We ran AMSET without the carriers' screening of phonons (r2SCAN's bands fitted to HSE06's, with spin-orbit coupling) on Te8S (C2) (temperature: 900, bands: hse06, carriers: electrons, doping: 19) and found that its n-type carrier mobility at 900 K computed with AMSET is 15 cm²/(V s), its second-best-axis μ_n at 900 K computed with AMSET is 15 cm²/(V s), its POP share of the total electron scattering rate at 900 K (pure crystal) is 73 %, its inverse electron lifetime due to polar phonons in the impurity-free crystal at 900 K is 82.8 per ps, its AMSET carrier mobility at an n-type doping level of 10¹⁹ cm⁻³ and T = 900 K is 14 cm²/(V s) and its n-type electrical conductivity from AMSET at a carrier density of 10¹⁹ cm⁻³ and T = 900 K is 23 S/cm.

When NiAl3 (nickel trialuminide) (Pnma) is calculated with r2SCAN, the net spin moment is 0.00 μB per atom.

When Cu3Si2 (R-3m) is calculated with r2SCAN, the volume is 12.2 A^3/atom.

We ran PBEsol on LiGaTi2O6 (C2/m) and found that its bulk modulus K is 123 GPa.